According to r2SCAN meta-GGA, the (110) surface plane of Au₈Sn (No. 139) (12.5 Å film) has a DOS near EF (about ±0.2 eV) of 0.328 states/eV per atom. According to PET-OMat-S (machine-learned potential), Fe₂Co₃Pd (No. 156) has a ΔEf of 0.1 eV per atom. According to HSE06 hybrid DFT, the (001) surface plane of Pd₂B (No. 58) (6.2 Å film) (remark: doubtful: it includes the strain energy of another functional's geometry) has a surface energy γ of 2.0 J m-2. According to HSE12, the (111) surface plane of body-centered cubic V (3.4 Å film) has a DOS near EF (about ±0.2 eV) of 0.485 states/eV per atom.